{"formula": "AgMgYLa", "sg": "F-43m", "xc": "r2SCAN", "d_NN(La–Ag) [angstrom]": 3.30, "d_NN(La–Mg) [angstrom]": 3.30, "d_NN(Y–Mg) [angstrom]": 3.30}